r2SCAN+rVV10 gives the reaction Zr-O + CH3OH → Zr-OCH3 + H-O of one molecule with one Zr-O bond in ZrO2 with an amorphous structure (2.18 Å bond (low-product choice), Zr attacked with 6 O neighbours, leaving O with 4 Zr neighbours at 100°, 103° and 106° to the bond) (remark: this method missed its lab check on reaction energies; a learned potential made the glass; other bonds change too; the search is unsure in glasses with a metal; the attacked bond doesn't fully break) a reaction free energy ΔG (T = 25 °C, p = 1 bar for each gas) of 0.27 eV, a reaction free energy ΔG (T = 400 °C, p = 1 bar for each gas) of 1.04 eV and a reaction free energy ΔG (T = 900 °C, p = 1 bar for each gas) of 2.03 eV.
HSE06//r2SCAN+rVV10 gives Ge(111)-H surface (one H on each top Ge atom) at an adsorbed HCl coverage of 0.8 per nm² (cell area 1.25 nm²) (remark: a rebuilt layer, which a real surface needn't reach; r2SCAN+rVV10 missed its lab check on level shifts) an E_VBM − E_vac for the upper half of the slab of -5.26 eV and a conduction band minimum of the slab's upper half relative to vacuum of -4.06 eV.
r2SCAN+rVV10 + harmonic transition-state theory on rescaled rev-vdW-DF2 geometries and vibrations gives O in-diffusion at Ru(10-15) (stepped surface) (weakest-bound atom of a 14.8 atoms/nm² O adlayer (15 per supercell), from its preferred adsorption site to its preferred subsurface site in the top 2.15 Å, others still adsorbed) (remark: not checked against measurements; the highest saddle may be that of a move along the surface) a log₁₀ rate constant (s⁻¹) at 200 °C of -12.3, a log₁₀ rate constant (s⁻¹) at 300 °C of -7.9 and a log₁₀ rate constant (s⁻¹) at 400 °C of -4.8.
HSE06 predicts that a complex of Sr at the Hf position and C at the O position in ordered Hf0.5Zr0.5O2 (space group Pc, #7) (polar orthorhombic phase, Hf and Zr in alternate (001) planes, charge +1, spin 1/2, on the O site with 2 Hf and 2 Zr at a mean 2.19 Å, about C1 symmetry, nucleus: O with 1 C at 1.39 Å, 2 Hf at 2.18 to 2.34 Å and 1 Zr at 2.31 Å, 1.39 Å from the atom with the most spin) (remark: this charge is never the stable one) has a ¹⁷O HFC principal value A_ii (lowest in magnitude) of 2.83 MHz, a ¹⁷O HFC principal value A_ii (second largest in magnitude) of 4.83 MHz, a ¹⁷O HFC principal value A_ii (greatest in magnitude) of -40.1 MHz and a core correction A_1c to the ¹⁷O Fermi-contact hyperfine coupling of 10.4 MHz.